Computed values

Crystal & Space group & Method & Remark & Energy of formation [eV per atom] \\
\hline
Ba3La3LuO9 & R3 & SCAN+rVV10 & doubtful: it includes the strain energy of another functional's geometry & -3.44 \\